## Ru(EtCp)2 adsorbed on a free sheet of graphene, coverage 0.77 per nm², intact
r²SCAN+rVV10 results
shortest nonbonded distance from adsorbate H to surface C: 2.61 Å